Crystal, System, Functional, Remark, "Band shift due to the defect at cation plane 1, relative to E_F [eV]", "Band shift due to the defect at cation plane 2, relative to E_F [eV]", "Band shift due to the defect at cation plane 3, relative to E_F [eV]", "Band shift due to the defect at cation plane 4, relative to E_F [eV]", "Band shift due to the defect at cation plane 5, relative to E_F [eV]", "Band shift due to the defect at cation plane 6, relative to E_F [eV]"
zero-bias junction of FE HfO₂(001) (Pca2_1) with O-terminated IrO₂(100) on both sides, "8 cation planes thick, rutile IrO2 strained to fit the film, abrupt single-domain model, polarization counted from cubic fluorite, polarized from bottom to top, with one O moved from the film's outermost layer into the electrode at the top interface, one per 79 Å², neutral cell, planes counted from the interface that the polarization points away from", r2SCAN+rVV10, not checked against measurements; the electrode is strained by up to 5.1%; the film became distorted at an interface, 0.03, 0.03, 0.05, 0.06, 0.07, 0.09
wurtzite Al₀.₆₇Sc₀.₃₃N(0001) capacitor with short-circuited Al(111) electrodes, "8 cation planes thick, ordered alloy with zigzag chains of the rarer cation, fcc Al strained to fit the film, abrupt single-domain model, polarized from bottom to top, with one N vacancy in the layer of cation plane 2 from the bottom, one per 55 Å², neutral cell, planes counted from the interface that the polarization points away from", r2SCAN+rVV10, not checked against measurements; an electrode reconstructed, -0.10, -0.54, -0.26, -0.22, -0.17, -0.10